Simulation summary

Within transition-state theory on rev-vdW-DF2//r2SCAN+rVV10, the reaction O-[C3H9Si]* + HfI4 → O-HfI3* + [C3H9Si]I at a full inhibitor layer of (dimethylamino)trimethylsilane (bound by SiMe3(NMe2) + H* → SiC3H9* + C2H7N; 2.8 per nm²), less one molecule per cell, on amorphous SiO2 with 4.1×10¹⁴ OH/cm² (1.45 nm² cell, gas at 10 Pa) (remark: not checked against measurements; an unconfirmed saddle; one patch of a glass that a learned potential made; the slab has a lower form; with estimated vibrations) is found to have a log10(r_net / s⁻¹) per site at 150 °C, competing reactions neglected of -21.6, a log10(r_net / s⁻¹) per site at 250 °C, competing reactions neglected of -17.7 and a log10(r_net / s⁻¹) per site at 350 °C, competing reactions neglected of -15.1.
Within r2SCAN ΔSCF, an oxygen-on-nitrogen antisite defect (O_N) in sinoite (disilicon dinitride oxide) (charge -1, atom: Si with 2 O at 1.70 to 1.71 Å, 2 N at 1.83 to 1.85 Å and 1 Si at 2.49 Å, 1.4 Å from the defect) (remark: such values missed their lab check; the frozen core may make Si's shifts 10 to 20% too large) is found to have a Si 2p core-level shift (CLS) referenced to the ideal bulk crystal of -1.18 eV, an initial-state contribution to the Si 2p core-level shift relative to the perfect crystal of -0.76 eV and a final-state contribution to the Si 2p core-level shift relative to the perfect crystal of -0.42 eV.
Within CCSD(T)//ωB97X-D3(BJ), the gas-phase dissociative electron attachment e⁻ + SiCpMe → SiMe⁻ + Cp (remark: not checked against measurements) is found to have a minimum energy thermochemically required for the reaction at 0 K of 2.18 eV.
a substitutional nitrogen impurity (N_O) in low-density (4.75 g cm⁻³) amorphous InGaZnO4 (mean over sites, Fermi level at the conduction band minimum, against ½N2 and ½O2) was studied in r²SCAN (remark: a learned potential made the glass; not checked against measurements, and a related check on crystals missed), where its defect formation energy, q = +1 equals 5.64 eV and its defect formation energy, q = -1 equals 4.09 eV.
Within RPBE + dilute-defect thermodynamics, Ru2Al3 [I4/mmm] (0.2 at.% excess Al) (remark: the same calculation in r2SCAN missed its lab check on diffusion in compounds; uses lower magnetic states in which it wasn't relaxed) is found to have a total effective activation energy (vacancy formation plus migration) for diffusion perpendicular to the c axis by Al vacancies at 300 °C of 3.49 eV, a total effective activation energy (vacancy formation plus migration) for diffusion perpendicular to the c axis by Ru vacancies at 300 °C of 3.11 eV, a Q_eff ⊥ c (300 °C, Al antisite-vacancy pair, formation + migration) of 2.75 eV, a Q_eff ⊥ c (300 °C, Ru antisite-vacancy pair, formation + migration) of 6.68 eV, a Q_2V,eff (⟂ c, 300 °C), E_f,2V + E_m,2V of 4.39 eV and an effective activation energy for Al interstitial-mediated diffusion in the basal plane at 300 °C (formation + migration) of 4.13 eV.
perovskite-structured BaTiO3 ((111) film at -2% biaxial strain, space group R3m) was studied in r2SCAN+rVV10 (remark: not checked against measurements), where its average bond length d_av of Ba equals 2.799 Å, its d_min of Ba bonds equals 2.774 Å, its effective coordination number of Ba equals 11.9, its Δr_max(Ba) from the ideal site equals 0.08 Å, its average bond length d_av of Ti equals 1.954 Å and its d_min of Ti bonds equals 1.886 Å.
Within HISS, near-interfacial V_O in an amorphous HfO2/SiO2 bilayer, both layers amorphous (0.3 Å into the amorphous HfO2 from interface 1, total charge 0, reaction: the O vacancy + H2 → 2 H on its cations) (remark: one path at one site in one model; the H2 is bound to the site; the reactants have a lower arrangement; not checked against measurements) is found to have an energy of the initial state with respect to the neutral site plus free H2 of 0.61 eV.
Within ωB97X-D3(BJ), gaseous ZnMe(OH)⁺ (doublet, cation of: hydroxo(methyl)zinc) is found to have a Zn–C separation of 2.163 Å, a Zn–O separation of 1.755 Å and a C–Zn–O angle of 178 degrees.
Within PBE0-D3(BJ), the gas-phase reaction As(NHtBu)3 → As(NH2)(NHtBu)2 + Me2C=CH2 (remark: not checked against measurements) is found to have an enthalpy of activation at 298 K (one step) of 270.8 kJ/mol and a one-step activation entropy at 298 K and 1 bar of 5 J/(mol K).
Within r2SCAN on r2SCAN+rVV10 geometries, the adsorbed product of the step SiMe3Cl → SiMe3* + Cl* on adsorbate-free Si(100) with buckled Si-Si dimers in a p(2×2) arrangement (coverage 0.85 per nm²) (remark: the product may have lower forms) is found to have a ΔVL on adsorption with respect to the adsorbate-free substrate of -0.36 eV.
Within PBEsol ΔSCF on r2SCAN+rVV10 geometries, an Al atom (bonded to 2 C, and to F of the surface) of intact adsorbed AlEt3 on amorphous Al2O3 bearing 7.2 fluorine atoms per square nanometer (coverage 0.90 per nm²) (remark: not checked against measurements; one small patch, and a learned potential made the glass; the surface is metastable, as it has a lower form; partly dissociated, with a bond stretched by over 18%; a bond of the surface opens) is found to have an Al 2p3/2 core-level shift (CLS) referenced to Al with 3 bonded C neighbors in the isolated AlEt3 molecule of 1.34 eV.
the ClF3 + clean bixbyite In2O3(111) system (coverage 0.56 per nm², reacted: split into F2Cl (on In and O) and F (on In), 1 Cl-F bond opened) was studied in HSE06-D3//r2SCAN+rVV10 (remark: not checked against measurements; other products may be lower), where its reaction energy for chemisorption from the gas, with reaction at the surface (negative = exothermic) equals -4.00 eV.
Within r2SCAN+rVV10, F2 adsorbed on bare MgO(100) (coverage 0.71 per nm², reacted: split into 2 × F (on Mg), 1 F-F bond opened) is found to have a ΔE_c,nl on adsorption (nonlocal dispersion term) of -0.10 eV.
Sc-doped Σ7 (21-30)[0001] symmetric tilt grain boundary of hcp Ru (substituting on the most open Ru site, one solute atom per 0.61 nm²) was studied in r²SCAN (remark: this method missed its lab check), where its segregation energy relative to a substitutional site in bulk Ru (negative = favorable segregation) equals -2.06 eV.
A Ga atom (bonded to 4 O; 2.56 Å from the defect) at an O vacancy holding one H (charge +1; as H on metal; the missing O was bonded to 1 In, 1 Ga and 1 Zn; nearest metals In at 1.8 Å, Zn at 2.5 Å, Ga at 2.6 Å, In at 3.2 Å and Zn at 3.4 Å) in amorphous indium gallium zinc oxide with an atomic ratio of In:Ga:Zn = 1:1:4 was studied in r²SCAN (remark: not checked against measurements; a learned potential made the glass; without the cell's charged background, about 0.2 eV higher per unit of positive charge; with the core hole its sign may differ), where its Ga 1s binding energy shift in the initial-state approximation, relative to the Ga mean in the pristine film equals 0.16 eV and its initial-state Ga 1s core-level shift (CLS) from the same atom's binding energy in the pristine structure equals 0.22 eV.
The reaction HfCp(NMe2)3 → Hf(C5H5)(NMe2)2* + NMe2* (HfCp(NMe2)3 = (cyclopentadienyl)tris(dimethylamido)hafnium) at a full inhibitor layer of trichloro(propyl)silane (bound by Si(nPr)Cl3 → SiC3H7Cl2* + Cl*; 2.0 per nm²) on clean Cu(111) (1.48 nm² cell, gas at 10 Pa) was studied in transition-state theory on r2SCAN+rVV10 (remark: not checked against measurements; a product has no bond to the surface, and might desorb; an unconfirmed saddle; other bonds change too; the inhibitors move aside, over an unknown barrier; the product can fall back, so it assumes a further step that takes 1 s; with estimated vibrations), where its log10(r_net / s⁻¹) per site at 150 °C, competing reactions neglected equals -16.2, its log10(r_net / s⁻¹) per site at 250 °C, competing reactions neglected equals -14.8 and its log10(r_net / s⁻¹) per site at 350 °C, competing reactions neglected equals -15.1.
Within r2SCAN+rVV10, O2 on the bare cobalt (0001) surface (coverage 1.19 per nm², intact) (remark: a lower site may have been missed; at best metastable, as a reacted form is lower in r2SCAN+rVV10) is found to have a surface preparation energy (distortion to the adsorption geometry) of 0.33 eV, an adsorbate deformation energy of 1.78 eV, an interaction energy between the deformed adsorbate and the deformed surface of -4.08 eV, a ΔE_c,nl on adsorption (nonlocal dispersion term) of -0.18 eV, a zero-point energy change upon adsorption (ΔZPE) of 0.03 eV and a highest-frequency harmonic mode of the adsorbate of 644 cm⁻¹.
Hafnium-site tungsten (W_Hf) in m-hafnia (charge -1, spin 3/2, about C1 symmetry, nucleus: Hf with 7 O at 2.04 to 2.24 Å, 3.41 Å from the atom with the most spin) was studied in HSE, where its Voronoi spin population of the atom equals 0.005 electrons and its integrated d spin density inside the atomic PAW sphere equals 0.004 electrons.
Pinacolborane adsorbed on clean Mo(110) (1.12 nm² cell) was studied in r2SCAN+rVV10, where its ΔE_ads for the molecularly adsorbed state (negative = stable) equals -2.12 eV.
Within r²SCAN, a-In-Ga-Zn-O with an In:Ga:Zn atomic ratio of 3:2:1 (remark: a learned potential made the glass) is found to have a share of Zn atoms that are 4-coordinate of 66 %, a share of Zn atoms that are 5-coordinate of 33 % and a share of Zn atoms that are 6-coordinate of 1 %.
Within rev-vdW-DF2//r2SCAN+rVV10, bis(tert-butylimido)bis(dimethylamido)molybdenum adsorbed on a full inhibitor layer of butanal (bound by butanal → C4H7O* + ½ H2; 5.6 per nm²), less one molecule per cell, on clean (100) surface of TiN (1.78 nm² cell) (remark: not checked against measurements) is found to have a ΔE_ads for the molecularly adsorbed state (negative = stable) of -0.66 eV.
Mo(CO)6 adsorbed on a full inhibitor layer of benzotriazole (bound by benzotriazole → C6H5N3*; 2.0 per nm²) on clean W(110) (1.48 nm² cell) was studied in optB88-vdW//r2SCAN+rVV10 (remark: not checked against measurements), where its ΔE_ads for the molecularly adsorbed state (negative = stable) equals -0.65 eV.
Within DD-RSH-CAM, an interstitial ruthenium atom (Ru_i) in B-tantala is found to have a d_min(Ru–O), q = +6 of 1.84 Å, a d_min(Ru–O), q = +5 of 1.88 Å, a d_min(Ru–O), q = +4 of 1.90 Å, a d_min(Ru–O), q = +3 of 1.95 Å, a d_min(Ru–O), q = +2 of 2.03 Å and a d_min(Ru–O), q = +1 of 2.03 Å.
Within ωB97M-V/SMD//B3LYP-D4, the aqueous cleavage of the Si-N bond of Si(NH2)2F-NH2 (a cluster model of silicon nitride) by HF (3 further explicit waters, etchant at 1 mol/L, an alternative to the lowest path found, associative path) (remark: this method missed its lab check; ωB97M-V's Si-N barriers are far below those from measured etch rates) is found to have a free energy of activation ΔG_act (25 °C, max. rise from reactants or any prior minimum) of 42.8 kJ/mol.